Calculated properties

compound	space group	case	functional	remark	surface energy [J/m²]
Fe3CoPdNi	Amm2	(010) surface, 5.5 Å film	AM05	doubtful: it includes the strain energy of another functional's geometry	2.77
Hg2AsI	R3m	(11-20) surface, 9.0 Å film	PBE	doubtful: it includes the strain energy of another functional's geometry	0.17
CaCoNiAs₂	#119	(100) face, t_film = 8.0 Å	PBEsol	-	1.13
cubic indium nitride	-	(110) face, t_film = 3.5 Å	PBEsol	-	1.23